Computed values

compound	space group	system	functional	remark	result
rhombohedral In2Al3N5	R3m, no. 160	neutral Al-site vacancy (site 2 of 3), 40-atom cell	r²SCAN	-	average nearest-neighbor outward relaxation at the defect site 0.230 Å; maximum atomic displacement in the host lattice 0.292 Å
tetragonal Ti2Ni9Zn	P4/mmm, no. 123	neutral Ni-on-Ti antisite, 48-atom cell	GGA-PBEsol	doubtful	density of states within about 0.4 eV of the Fermi energy 0.976 states/eV per atom; total magnetic moment per cell 6.88 Bohr magnetons; largest single-site spin moment (m_max) 0.749 Bohr magnetons
monoclinic Ag2HgSiSe3Te	Cm, no. 8	(010)-oriented surface, 16.7 Å film	HISS+SOC	-	ionization energy 6.3 eV
rhombohedral SrPtAl2	R-3m, no. 166	(11-20)-oriented surface, 6.5 Å film	GGA-PBEsol	doubtful	density of states within about 0.2 eV of the Fermi energy 0.864 states/eV per atom